Computed values

Q: What does SevenNet-l3i5 (machine-learned potential) give for orthorhombic LaZn2Pt3 (Cmmm, orthorhombic)?
A: The cell volume per atom is 18.7 Å³/atom.

Q: What does PET-OMAD-S (machine-learned potential) give for tetragonal HfZrCN(110) (P4/mmm, tetragonal) (6.9 Å thick)?
A: The specific surface energy is 1.66 J/m2.

Q: What does r2SCAN meta-GGA give for cubic AlIn3Sb4 (P-43m, cubic)?
A: The ΔH_f is -0.24 eV/atom.

Task: estimate the DFT-LDA result for hexagonal MoP (molybdenum monophosphide) (P63/mmc, hexagonal).
Answer: unit-cell edge length a 3.179 Å, c 6.360 Å, volumetric mass density 7.572 g cm⁻³, mean nearest-neighbor separation 2.428 Å and shortest nearest-neighbor distance 2.428 Å
As measured, MoP (P-6m2) has a density of 7.34 g/cm³.

Q: What does MS2 give for trigonal In3PAsSb(11-20) (P3m1, trigonal) (6.5 Å thick)?
A: The IP is 5.01 eV.

Task: estimate the DFT (PBE) result for As substituting for S (site 2 of 2) in Mg3S2Se (P3m1) (1 in 8) (remark: doubtful: it includes the strain energy of another functional's geometry).
Answer: substitution energy 3.33 eV

Q: What does MACE-MPA-0 (machine-learned potential) give for a neutral vacant calcium site (VCa) in hexagonal KCaCO3F (P-6m2, hexagonal) (relative to the pure elements, supercell of 28 atoms)?
A: The E_form is 9.30 eV.

Task: estimate the DFT (PBE) result for a sheet of NbSTe (R3m) (2 layers) (remark: doubtful).
Answer: work function 4.99 eV

Task: estimate the PET-MAD-S 1.6 (machine-learned potential) result for tetragonal BaRh2AsP (I4mm, tetragonal).
Answer: lowest zone-center optical phonon frequency (negative if imaginary) 73.86 cm-1

Task: estimate the DFT (PBE) result for hexagonal Sc2In (P63/mmc, hexagonal) (remark: doubtful).
Answer: N(E) within ~0.4 eV of E_F 1.138 states/eV per atom

Q: What does DFT (PBEsol) give for substitutional aluminum on the silicon site (AlSi) in monoclinic Mg2SnSiN4 (C2, monoclinic) (substituted fraction x = 1/4)?
A: The unit-cell edge length a is 10.11 Å, the b-axis length is 4.717 Å, the c is 9.379 Å, the average nearest-neighbor distance at the 4-coordinate dopant site is 1.889 Å and the lattice volume change on a per-atom basis is 1.371 %.

Q: What does DFT (PBEsol) give for orthorhombic HfSnO4(100) (Cmmm, orthorhombic) (6.8 Å thick)?
A: The IP is 7.78 eV.

Task: estimate the DFT (PBE) result for hexagonal Mn3Ir(0001) (P63/mmc, hexagonal) (6.0 Å thick) (remark: doubtful).
Answer: N(E) within ~0.2 eV of E_F 1.691 states/eV per atom

Q: What does PET-MAD-S 1.6 (machine-learned potential) give for monoclinic Ta2PdS6 (C2/m, monoclinic) (remark: doubtful: it includes the strain energy of another functional's geometry)?
A: The ΔH_f is -1.01 eV/atom.

Task: estimate the r2SCAN meta-GGA result for a neutral vacant gallium site (VGa) (next to 2 N) in monoclinic Ga3AlN2P2 (Cm, monoclinic) (relative to the pure elements, supercell of 32 atoms).
Answer: E_form 3.64 eV

Q: What does DFT (PBEsol) give for monoclinic Na3HF2 (C2/m, monoclinic)?
A: The calculated smallest direct gap is 4.105 eV.